Task: estimate the r2SCAN+rVV10 result for IrMo3Te5 (space group Pmc21).
Answer: atomic volume 23.9 Å^3/atom

Q: What does r²SCAN give for CaNb4O6 (space group P4/mmm)?
A: The volumetric mass density is 6.07 g/cc, the formation energy ΔE_cp relative to the most competing phases is 94 meV per atom, the atomization energy per atom is 6.65 eV/atom and the density of states at the Fermi energy is 0.20 per eV per atom.

Q: What does r²SCAN give for yttrium oxide (space group R-3c, No. 167)?
A: The net spin moment is 0.00 Bohr magnetons per atom.

Task: estimate the r2SCAN+U result for CoCrMoO4 (space group Imma).
Answer: ΔE_f -1.93 eV/atom

Q: What does r²SCAN give for Fe3MoYLu (space group P63mc, No. 186)?
A: The ΔE_f is 0.08 eV/atom.

Task: estimate the r2SCAN+DMFT at 600 K with a fixed double counting, paramagnetic result for Rh5Ni3 (space group P-6m2, No. 187) (double counting: fixed, bands: r2scan, kelvin: 600).
Answer: gap in the paramagnetic DMFT spectral function 0.0 eV, largest dynamically screened local magnetic moment along a single axis in the paramagnetic phase (DMFT) 0.27 Bohr magnetons and maximum DMFT instantaneous local moment √⟨m_z²⟩ 1.28 Bohr magnetons

Q: What does r2SCAN+rVV10 give for a Mn2Ba3As2Te2(001) slab (space group Pnma, No. 62)?
A: The specific surface energy is 0.64 J m-2.

Task: estimate the r2SCAN+rVV10 result for RuY3Sb6 (space group P21/c, No. 14).
Answer: atomic volume 26.9 Å^3/atom

Q: What does r2SCAN+U give for nickel tellurite (space group R-3, No. 148)?
A: The theoretical band gap E_g is 3.10 eV.

Task: estimate the r²SCAN result for Zr2ThBaON4 (space group P4/mmm, No. 123).
Answer: net spin moment 0.00 Bohr magnetons per atom

Q: What does r²SCAN give for a UCr2O6(10-10) slab (space group P-31m, No. 162)?
A: The specific surface energy is 1.66 J m-2.

Task: estimate the r²SCAN result for AlGaPtO5 (space group P63mc, No. 186).
Answer: ΔE_f -1.78 eV/atom